Calculated properties

## amorphous Ga-Zn mixed oxide with a molar Ga-to-Zn ratio of 2:1, Ga atom (bonded to 4 O; 3.71 Å from the defect) at interstitial H (charge -1; as a hydroxyl; nearest metals Ga at 2.4 Å, Ga at 2.6 Å, Ga at 2.9 Å, Zn at 3.0 Å and Ga at 3.1 Å)
DFT-r2SCAN results
remark: not checked against measurements; a learned potential made the glass; metals trap two of the electrons; without the cell's charged background, about 0.2 eV higher per unit of positive charge; with the core hole its sign may differ
Ga 1s binding energy shift without final-state effects, relative to the Ga average in the defect-free film: -0.37 eV
initial-state gallium 1s core-electron binding energy minus that of the same atom without the defect: 0.06 eV

## Ti3AlC(001)/amorphous HfO2/Ti3AlC(001), Ti atom (bonded to 1 H at 1.97 Å, 1 C at 2.16 Å, 1 O at 2.29 Å and 3 Al at 2.64 to 3.20 Å; bonded to the added H; in the electrode's outer plane) at interstitial H (0.9 Å outside the electrode's outer plane) in a stack
LAK ΔSCF on r2SCAN geometries results
remark: atoms' shifts narrowly missed their lab check; one small model of the interface; the stack's own moments are left out
EB(Ti 2p, with defect) − EB(Ti 2p, same atom without defect): 0.16 eV

## amorphous Ga-Zn mixed oxide with a molar Ga-to-Zn ratio of 5:1, Ga atom (with a share of the trapped electrons; neighbours O at 1.88, 1.95 and 1.97 Å; nearest metal Ga at 2.41 Å; 2.88 Å from the defect) at interstitial H (charge -1; as a hydroxyl; nearest metals Ga at 2.5 Å, Zn at 2.5 Å, Ga at 2.6 Å, Ga at 2.7 Å and Ga at 2.9 Å)
DFT-r2SCAN results
remark: a learned potential made the glass; metals trap two of the electrons
increase in s-electron count within the atomic sphere relative to the same atom without the defect: 0.14

## amorphous indium gallium zinc oxide with an atomic ratio of In:Ga:Zn = 10:1:1, H atom (of a hydroxyl; nearest O at 0.979 and 1.93 Å; its O has In at 2.17 Å (which has 6 O), Ga at 2.28 Å (6 O), In at 2.35 Å (5 O)) at interstitial H (charge -1; as a hydroxyl; nearest metals In at 2.5 Å, In at 2.7 Å, In at 2.8 Å, Ga at 2.8 Å and Ga at 2.9 Å)
HSE06 on r2SCAN geometries results
remark: such values missed their lab check, which had only other elements; a learned potential made the glass; it may ionize in a larger cell; metals trap two of the electrons, and in HSE06 such forms are almost never as stable as charge +1
²H quadrupole coupling C_Q (eQV_zz/h): 0.255 MHz
asymmetry parameter η of the electric field gradient tensor: 0.04

## a 4-atom Pd cluster on α-cristobalite SiO2(101) with 2.4 OSiMe3 and 2.4 OH per nm², lowest form found, unreacted with the surface
DFT-PBEsol results
remark: the same calculation in r2SCAN+rVV10 missed its lab check; may include a change of the surface itself; an atom lies within the surface
E_f/atom, referenced to the bulk metal: 2.03 eV
energy released per atom on forming the adsorbed cluster from free gas-phase atoms (positive if exothermic): 2.41 eV

## β-Si3N4(0001) with 6.0 NH2 and 6.0 NH per nm², band of the scissor of NH2 bonded to Hf and Si (3 modes per cell) at the reacting site after the step N-H* + HfCl4 → N-HfCl3* + HCl, 1.5 nm² cell
r2SCAN+rVV10 results
remark: such values missed their lab check in r2SCAN+rVV10; the product may have lower forms
intensity-weighted band center in the harmonic approximation: 1562 1/cm
harmonic wavenumber after deuteration (H → D): 1156 1/cm

## bare zinc-blende ZnS(110), Mo atom (bonded to 2 O and 2 Cl, and to S of the surface) of intact adsorbed MoO2Cl2, coverage 0.82 per nm²
r2SCAN ΔSCF on r2SCAN+rVV10 geometries results
remark: not checked against measurements; less sure, as electrons probably drifted into a level that the hole pulls down; less sure for a transition metal in a compound
Mo 3d5/2 core-level shift relative to Mo bonded to 2 O and 2 Cl in gas-phase MoO2Cl2: -2.22 eV
screening part of the molybdenum 3d5/2 core-level shift measured from Mo with 2 O and 2 Cl bonded neighbours in MoO2Cl2 vapour: -2.88 eV

## ZrSi2 (space group #63), freestanding 2.48 nm thick membrane with (010) surface orientation, made, 16 atomic layers thick, terminated on each side by Si 2.14 Å above the next Zr plane before relaxation, current in the [001] direction at 300 K
DFT-r2SCAN results
remark: not checked against measurements
G_ball/W (ΔEF = -0.2 eV): 15.6 G₀/nm
G_ball/W (ΔEF = -0.1 eV): 15.2 G₀/nm
G_ball/W (ΔEF = +0.1 eV): 13.0 G₀/nm
G_ball/W (ΔEF = +0.2 eV): 13.2 G₀/nm

## amorphous In-Zn oxide (In:Zn = 1:2), 24 In atoms, defect-free, quenched sample 4
DFT-r2SCAN results
remark: not checked against measurements; a learned potential made the glass
width (standard deviation) of the distribution of initial-state 1s shifts over indium atoms: 0.21 eV
lowest initial-state In 1s core-level shift (CLS) with respect to the mean binding energy: -0.38 eV
highest In 1s binding energy shift from the atoms' average in the initial-state approximation: 0.48 eV

## RuAl (space group Pm-3m), randomly placed Ru atoms on Al sites, 2.8 per 100 lattice sites, or 6% of the Al sites, begun with parallel moments
DFT-PBEsol results
ρ_calc: 8.30 g/cm3
ΔV/V0 vs. the defect-free crystal with equal site count (uncertainty ≥ 0.5 percentage points): 0.4 %

## AlN (space group P63mc), interstitial Na at the threading screw (c-type) dislocation, Burgers vector [0001], line along [0001], lowest core structure found, one defect per 10.0 Å of line
DFT-r2SCAN results
remark: not checked against measurements
core-site defect level (+1/-1) above bulk Ev: 2.16 eV
bulk defect level (+1/-1) above Ev: 4.78 eV

## alpha-quartz GeO2 (space group P3121), Mg on Ge's site, net spin 4 μB at charge +2 and 3 μB at charge +1, in a metastable form at charge +2 and +1
DFT-r2SCAN results
remark: the same atoms are lower as another defect; one charge would lose its carrier to a band
generalised configuration coordinate offset ΔQ between the +2 and +1 charge states: 2.71 amu^½ Å
largest shift in atomic position between the relaxed +2 and +1 charge states: 0.17 Å

## atomic N coadsorbed with Cp on Mo(110) (Cp preadsorbed at 2.3 per nm²), supercell area of 1.75 nm²
optB88-vdW//rev-vdW-DF2 results
remark: the same calculation in rev-vdW-DF2 missed its lab check on clean surfaces
formation energy relative to NH3(g) and H2(g): -1.18 eV

## Ir(hfac)(CO)2* → Ir(CF3C(O)CC(CF3)O)(CO)2* + H* on Ir(111) with 5.6 CO nm⁻² preadsorbed, 1.61 nm² cell, hfac: hexafluoroacetylacetonate
harmonic transition-state theory on optB88-vdW//rev-vdW-DF2 results
remark: the same calculation in rev-vdW-DF2 missed its lab check on clean surfaces' barriers; may be too fast, as any rise to the separated fragments isn't counted
log10(kf/s⁻¹) at 200 °C: 5.4
log10(kf/s⁻¹) at 300 °C: 6.8
log10(kf/s⁻¹) at 400 °C: 7.8
log10(reaction probability per collision from the gas) at 300 °C, site blocking by the layer ignored: -0.1

## θ-Al2O3 (space group #12), complex formed by a hafnium atom occupying an aluminum lattice site and a hafnium atom occupying an aluminum lattice site (HfAl–HfAl), charge +1, spin 1/2, on the Al site with 6 O at a mean 1.93 Å and the Al site with 6 O at a mean 1.93 Å, about Cs symmetry, nucleus: Al with 4 O at 1.74 to 1.78 Å, 3.28 Å from the atom with the most spin, mean of 2 alike
DD-PBE0 on HSE06 geometries results
atomic spin population (Voronoi partitioning): 0.002 electrons

## Si dangling bond (backed by one Ge, one O and one Si) with added H near the interface of SiO2 on Si0.5Ge0.5(001) strained to Si, distance from interface 2 into the Si0.5Ge0.5: 0.7 Å
DFT-HSE06 results
remark: one site in one model; a lower structure may be missing; this method missed its lab check
passivation reaction energy relative to H2 molecules, with the Fermi level at Si0.5Ge0.5 midgap (negative if exothermic): -1.05 eV

## hydroxylated monoclinic ZrO2(-111) with 2.3 terminal OH, 2.3 bridging OH and 2.3 H2O per nm², etch step *Zr + *OH + HF(g) + HF(g) → *Zr-F + HF(g) + H2O(g) (HF turning OH into H2O, with a second HF as the proton's relay), cell area 1.33 nm²
rev-vdW-DF2//r2SCAN+rVV10 results
remark: not checked against measurements
energy change on co-adsorbing the two unreacted molecules (negative means bound): -1.20 eV
energy of reaction for infinitely separated reactants and products: -0.46 eV

## 2H-MoTe2 (P63/mmc) with F on 6.25% of the Te sites (1.6×10²¹ cm⁻³), bulk layered crystal, periodic array of neutral dopants, at the undoped r2SCAN+rVV10 lattice, site symmetry 3m, no spin-orbit coupling
r2SCAN on r2SCAN+rVV10 geometries results
remark: not checked against measurements; another form is close in energy, and other methods may prefer it
theoretical ⟨E⟩ − Ev of the minority-spin impurity band in the bandgap: 0.87 eV
theoretical minority-spin in-gap impurity band minimum (energy above the VBM): 0.40 eV
theoretical in-gap IB maximum, E_max − Ev (minority spin): 1.41 eV
percentage occupancy of the spin-down (minority) impurity band in the gap: 8 %
percentage fluorine character of the dopant-induced in-gap band in the minority spin channel: 1 %
contribution of the atoms neighboring F to the minority-spin in-gap impurity band: 65 %

## H loss from adsorbed SiH4 to give SiH3* and H* on the Co/Si termination of CoSi(100) after preadsorption of 3.4 CH2CHCH2/nm², supercell area of 1.17 nm²
optB88-vdW//rev-vdW-DF2 results
remark: not checked against measurements; the layer rearranges into a higher form than its reference, and a lower one may exist; it may split as it lands
reaction energy relative to isolated adsorbed species, without coadsorbate interactions: -0.08 eV

## wurtzite GaN, tantalum interstitial (Ta_i), total magnetic moment 1 μB for q = +4 and 0 μB for q = +3, metastable configuration at q = +4
HISS results
remark: the same atoms are lower as another defect; an unsure charge correction; such values missed their lab check
vertical luminescence energy for conduction-band electron capture, initial defect charge +4: 2.15 eV
E_opt (vertical), electron photoionization to the conduction band from charge +3: 3.77 eV
Eem for hole capture at q = +3 (vertical, if radiative): 0.29 eV
vertical photoionization energy for hole emission from charge state +4: 1.91 eV

## bare (100) face of W, one impact of a neutral 15 eV He atom, target at 0 K, bombarded at normal incidence, line of incidence 1.86 and 1.91 Å from two W atoms in the top surface plane, depth zero at the highest host atom, negative on the vacuum side
r2SCAN molecular dynamics results
remark: one trajectory, not a mean
projectile nearest-neighbour distance after 253.9 fs: 1.67 Å

## YF3(010) with one added YF3 unit, added Y atom (originally bonded to 6 F) carrying 1 hfac (the surface has 1 F fewer), 1.66 nm² cell
r2SCAN+rVV10 results
Bader partial charge on the yttrium atom: 2.37 e
overall QTAIM (Bader) charge of the ligands: -0.79 e
outward relaxation of the Y atom: -0.07 Å
minimum Y-surface bond length: 2.10 Å
number of remaining Y–surface bonds: 5

## TS2 for the aqueous H2O2 oxidation of the In-As bond in the InCl2(H2O)-AsH2 cluster model of InAs, 3 further explicit waters, etchant at 1 mol/L, multistep oxidation; at this point: In-As breaks
ωB97M-V/SMD//B3LYP-D4 results
bond order (Wiberg) of the In–As linkage to the departing fragment: 0.22
net atomic charge of the indium centre from intrinsic atomic orbitals: 1.26 e
IAO partial charge of the leaving arsenic atom: 0.63 e

## an intermediate of the gas-phase oxidative addition Ni(CO)3 + PH3 → NiH(PH2)(CO)3, singlet, with both the old and the new bonds
ωB97X-D3(BJ) results
length of the P–H bond that is cleaved in the reaction: 1.48 Å
Mayer bond order of the reaction's scissile P–H bond: 0.77
r_Ni–P (bond formed during the reaction): 2.50 Å
Ni-P MBO (bond formed on reaction): 0.38
r_Ni–H (bond formed during the reaction): 1.75 Å
Ni-H MBO (bond formed on reaction): 0.21

## the aqueous equilibrium [Ge(C2O4)(OH)4]²⁻ + C2H2O4 ⇌ [Ge(C2O4)2(OH)2]²⁻ + 2 H2O, ligand, in any protonation state: oxalate
PBE0-D3(BJ)/SMD//B3LYP-D4 with no outer waters results
remark: not checked against measurements, and ωB97M-V/SMD's mean absolute error on binding constants is 9.3 log units
decimal logarithm of the equilibrium constant K at 25 °C: 17.5

## t-Hf0.5Zr0.5O2 (101) slab in vacuum (P42/nmc, 6 cation layers), hkl for a, b, c = 3.6, 3.6, 5.2 Å, Hf and Zr on alternating planes, no adsorbates, 1 Zn_Hf and 1 V_O in each 45 Å² surface cell, dopants in the first subsurface cation layer
r2SCAN+rVV10 results
remark: not checked against measurements; the doped film is only metastable
mean bond-vector displacement upon doping in cation plane 1 from the face nearest the dopants: 0.51 Å
mean bond-vector displacement upon doping in cation plane 2 from the face nearest the dopants: 0.33 Å
mean bond-vector displacement upon doping in cation plane 3 from the face nearest the dopants: 0.10 Å
mean bond-vector displacement upon doping in cation plane 4 from the face nearest the dopants: 0.02 Å
mean bond-vector displacement upon doping in cation plane 5 from the face nearest the dopants: 0.01 Å
mean bond-vector displacement upon doping in cation plane 6 from the face nearest the dopants: 0.01 Å

## zinc-blende SiC, gold atom occupying a silicon lattice site (AuSi), total spin moment of 2 μB in the -1 charge state and 1 μB in the -2 charge state
HSE06 + one-dimensional multiphonon theory results
remark: the spin is unsure; such values missed their lab check badly, and real capture can be far faster
electron trapping cross-section at 300 K, direct multiphonon mechanism, trap charge -1 before capture: 2.7e-17 cm²
electron trapping cross-section at 150 K, direct multiphonon mechanism, trap charge -1 before capture: 6.6e-18 cm²
electron trapping cross-section at 450 K, direct multiphonon mechanism, trap charge -1 before capture: 5.3e-17 cm²
electron capture coefficient Cn at 300 K by direct multiphonon capture, initial charge state -1: 5.5e-10 cm³/s
activation energy of the electron capture cross-section near 300 K, charge state -1: 0.05 eV

## bare Ru(0001), band of the symmetric W-C stretch of C bonded to O and W (one mode per cell) at the reacting site before the step W(CO)5* → W(CO)4* + CO* (earlier: W(CO)6 dissociates at its bond to CO), 1.0 nm² cell
rev-vdW-DF2 results
remark: such values missed their lab check in r2SCAN+rVV10
harmonic frequency ω: 427 1/cm

## hydroxylated monoclinic HfO2(-111), with 2.3 terminal OH and 2.3 bridging OH per nm², surface Hf atom (bonded to 7 O and H; 2.0 Å below the adsorbate-free surface's top heavy atom) beside intact adsorbed SiH3(NMe2), coverage 0.76 per nm²
r2SCAN ΔSCF on r2SCAN+rVV10 geometries results
remark: its lab check passed, but had no case like this; its calibration, in a metal, may not carry over; less sure for a transition metal in a compound
Hf 4f7/2 binding energy (referenced to the vacuum level of the adsorbate-free surface, calibrated to one measured line): 21.44 eV

## Co(0001) (clean surface), C atom (in CH3; bonded to 3 H, and to 3 Co of the surface) of reacted AlHMe2 (split into CH3Al (on Co), H (on Co) and CH3 (on Co)), at a coverage of 1.19/nm²
PBEsol ΔSCF on r2SCAN+rVV10 geometries results
remark: not checked against measurements; other products may be lower
core-level C 1s binding-energy shift (relative to C bonded to 3 H and Al in gaseous AlHMe2, after adding the adsorbate-free surface's work function): -0.70 eV

## reaction Rh(hfac)(CO)2* → Rh(CO)2* + hfac* on Rh(111) precovered with 10.2 Si per nm², 1.57 nm² cell, hfac: hexafluoroacetylacetonate
rev-vdW-DF2 results
remark: this method missed its lab check on clean surfaces' barriers
transition-state level on the energy profile, with the gas-phase reactant as zero: -2.75 eV

## amorphous indium gallium zinc oxide with an atomic ratio of In:Ga:Zn = 2:1:3, O atom (bonded to 1 In, 2 Ga and 1 Zn; 2.47 Å from the defect) at interstitial H (charge +1; as a hydroxyl; nearest metals Zn at 2.4 Å, Ga at 2.4 Å, In at 2.4 Å, Zn at 2.6 Å and In at 2.7 Å)
DFT-r2SCAN results
remark: not checked against measurements; a learned potential made the glass; includes a lasting rearrangement of the glass; without the cell's charged background, about 0.2 eV higher per unit of positive charge; with the core hole its sign may differ
O 1s binding energy shift without final-state effects, relative to the O average in the defect-free film: 0.44 eV
initial-state oxygen 1s core-electron binding energy minus that of the same atom without the defect: -0.23 eV